According to DD-PBE0 on HSE06 geometries, F on C's site next to Sc on Si's site in 4H-SiC (P63mc) (4H polytype, charge +1, spin 1/2, on the hexagonal site of C and the quasi-cubic site of Si, about Cs symmetry, nucleus: Sc with 4 C at 2.08 to 2.94 Å and 1 F at 2.12 Å, part of the defect, 3.0 Å from the atom with the most spin) (remark: not checked against measurements) has a quadrupole coupling eQVzz/h of ⁴⁵Sc of -15.8 MHz. According to r²SCAN, Ce-doped antipolar orthorhombic Pbca HfO2 with 12.5% of the cation sites occupied by Ce (0% biaxial strain relative to the polar phase's (111) plane, lowest-energy orientation for this phase, one Hf28Ce4O64 SQS cell) (remark: not checked against measurements) has an energy relative to the polar Pca21 film of -4.4 meV per formula unit. At the HISS level, an In vacancy near the heterointerface of In0.5Ga0.5As grown pseudomorphically on InP(001) (8.1 Å into the In0.5Ga0.5As from interface 1, at a site bonded to 4 As, Fermi level at the VBM of In0.5Ga0.5As, against tetragonal In) (remark: one site in one model; a hybrid's energy for a metal is a doubtful reference; not checked against measurements) shows a formation energy (charge -1) of 4.60 eV, a formation energy (charge -2) of 5.14 eV and a formation energy (charge -3) of 5.95 eV. According to a mean-field microkinetic model on r2SCAN+rVV10//rev-vdW-DF2 (worse than guessing on published processes), thermal ALD of Ru on Ru(10-15) from Ru(chd)(CO)3, then O3, then H2 (doses: 10 Pa for 2 s then 100 Pa for 10 s then 100 Pa for 10 s, with 5 s purges, chd: 1,3-cyclohexadiene) (remark: this model missed its lab check; every site acts as a step edge in the model; the precursor already loosens a ligand as it lands; the model has no sink for the precursor's carbon, so any that stays limits growth; saturation is unsure, as dense layers rebuild the surface; the window has gaps) has a lowest temperature of the ALD window (scanned from 50 to 400 °C) of 50 °C. According to r²SCAN, an In atom (bonded to 5 O at 2.07 to 2.20 Å) in amorphous oxide of In and Zn in the atomic ratio 5:1 (defect-free, melt-quenched sample 5) (remark: such values missed their lab check, which had only other elements; a learned potential made the glass) has a quadrupole coupling C_Q of ¹¹⁵In of 122 MHz and a field-gradient asymmetry η of 0.30. According to harmonic transition-state theory on optB88-vdW//rev-vdW-DF2, the Al(C2H5)Cl2* → Al(C2H5)Cl* + Cl* step on a θ-CuAl2(101) slab with mixed Al/Cu termination (remark: the same calculation in rev-vdW-DF2 missed its lab check on barriers) has a log10 of the forward rate constant in s⁻¹ (200 °C) of 12.3, a log10 of the forward rate constant in s⁻¹ (300 °C) of 12.4, a log10 of the forward rate constant in s⁻¹ (400 °C) of 12.5, a log10 of the backward rate constant in s⁻¹ (300 °C, per site at unit coverages) of 12.8 and a log10 of the reaction probability per collision from the gas (300 °C) of 0.0. According to r2SCAN on HSE06 geometries, a Bi substitutional on Si in sinoite (Si2N2O) (charge -2, spin 1/2, about C1 symmetry, nucleus: Si with 1 O at 1.63 Å and 3 N at 1.64 to 1.79 Å, 2.95 Å from the atom with the most spin) (remark: this charge is never the stable one; the isotropic part lacks core polarization) has an isotropic ²⁹Si hyperfine coupling a of 4.83 MHz and an axial ²⁹Si hyperfine coupling b (A∥ = a + 2b) of 0.17 MHz. According to ωB97X-D3(BJ), the gas-phase reaction Mo(MeCp)(CO)2(NO) + SiH(OSiH3)3 → MoH(CO)2(NO) + Si(OSiH3)3(cyclo[C(CH3)CHCHCHCH]) (second reactant: a molecular model of a hydride; surface modeled: silica) has a Mo-C distance (reacting bond in the first reactant) of 2.33 Å, a Mo-C Mayer bond order (reacting bond in the first reactant) of 1.75, a Hirshfeld charge on the Mo in the first reactant of 0.35 e, a Si-H distance (reacting bond in the second reactant) of 1.47 Å, a Si-H Mayer bond order (reacting bond in the second reactant) of 0.97 and a Hirshfeld charge on the Si at the reaction site in the second reactant of 0.56 e. According to r2SCAN on HSE06 geometries, S on N's site next to Si on Al's site in wurtzite AlN (P63mc) (charge +1, spin 1/2, about Cs symmetry, nucleus: Al with 4 N at 1.87 to 1.90 Å, 4.94 Å from the atom with the most spin, mean of 2 alike) (remark: the isotropic part lacks core polarization) has an isotropic ²⁷Al hyperfine coupling a of 24.1 MHz and an axial ²⁷Al hyperfine coupling b (A∥ = a + 2b) of 1.21 MHz. At the r²SCAN level, IrO2 (P42/mnm) (rutile-type structure, in shear on (001) along [010], other stresses relaxed) (remark: run without spin, though a magnetic state lies lower at the highest stress) shows a strain energy (at 1.4% shear strain) of 0.8 meV/atom, a strain energy (at 3.5% shear strain) of 4.8 meV/atom, a strain energy (at 7% shear strain) of 19.2 meV/atom, a strain energy (at 10.5% shear strain) of 43.5 meV/atom, a strain energy (at 14% shear strain) of 78.2 meV/atom and a strain energy (at 17.5% shear strain) of 123.8 meV/atom. At the PBE0-D3(BJ)/SMD//B3LYP-D4 level, Ga–N bond cleavage in GaCl2(H2O)-NHGa(OH)2(H2O) (a cluster model of GaN) by H3PO4 in aqueous solution (3 additional explicit waters, etchant concentration 1 mol/L, via initial coordination of the entering group to the metal) (remark: this method missed its lab check; includes the metal's uptake of water; the metal may hold too few waters; forms with a further bridge, which can be much lower, were left out) shows a Gibbs energy of the reactant complex relative to the separated reactants (25 °C) of -17.7 kJ/mol, a Gibbs energy of the first transition state relative to the separated reactants (Ga-O forms, 25 °C) of 11.1 kJ/mol, a Gibbs energy of the intermediate relative to the separated reactants (with the bond whole and a new group other than water on the metal, 25 °C) of -28.7 kJ/mol, a Gibbs energy of the second transition state relative to the separated reactants (Ga-N breaks, 25 °C) of 34.8 kJ/mol and a Gibbs energy of the product complex relative to the separated reactants (25 °C) of -43.7 kJ/mol. According to rev-vdW-DF2//r2SCAN+rVV10, the ligand transfer F* + Al(CH3)3 → CH3* + AlF(CH3)2, which hands CH3 to a top Zn atom (originally bonded to 4 F and 1 O) on fluorinated (10-10)-oriented wurtzite ZnO, fluorine areal density 11.9×10¹⁴ cm⁻² (1.34 nm² surface cell) (remark: not checked against measurements; the surface is metastable, as it has a lower form) has an energy of the most strongly bound state found (relative to the separated reactants) of -2.27 eV and a reaction energy (from the most strongly bound state found to the separated products) of 1.67 eV. According to r2SCAN on r2SCAN+rVV10 geometries, a C atom (in C2H5; bonded to 2 H and C, and to Si of the surface) of reacted C2H6 (split into C2H5 (on Si) and H (on N)) on clean β-Si3N4(0001) slab (adsorbate coverage of 0.67 per nm²) (remark: the surface is metastable, as it has a lower form; other products may be lower) has a Bader charge of C (ground state) of -0.70 e, a Bader charge of C (with the core hole, counting its charge) of -1.39 e and an adsorbate's gain of Bader electrons with the core hole (which overstates the charge transfer) of 0.24. According to PBEsol, the band of the C-H stretch of CH bonded to two C and Ir (2 modes per cell) at the reacting site after the step Pt(MeCp)Me3 → Pt(MeCp)Me2* + Me* on clean Ir(111) (cell area 1.0 nm²) (remark: such values missed their lab check in r2SCAN+rVV10; other bonds also changed, which the equation doesn't show; the product may have lower forms) has a harmonic wavenumber (intensity-weighted mean) of 2952 cm-1. According to HSEsol, a F substitutional on O complexed with a La substitutional on Zr in ZrSiO4 (I41/amd, tetragonal) (ground-state structure at each charge state q) (remark: not checked against measurements) has a transition level above valence band (+1/0) of 0.22 eV, a pressure coefficient of the transition level's height above the valence band (+1/0) of -6 meV/GPa and a pressure coefficient of the transition level's depth below the conduction band (+1/0) of 31 meV/GPa. According to HSE06 on r2SCAN geometries, a Zn atom (bonded to 4 O; to 5 O without the defect; 2.21 Å from the defect) at an O vacancy holding one H (charge +1; as H on metal; the missing O was bonded to 1 In, 1 Ga and 1 Zn; nearest metals Ga at 1.9 Å, In at 2.2 Å, Zn at 2.2 Å, Ga at 3.4 Å and Ga at 3.6 Å) in amorphous mixed oxide of indium, gallium and zinc in the atomic proportions 1:4:1 (remark: such values missed their lab check; a learned potential made the glass) has a quadrupole coupling C_Q of ⁶⁷Zn of -9.9 MHz.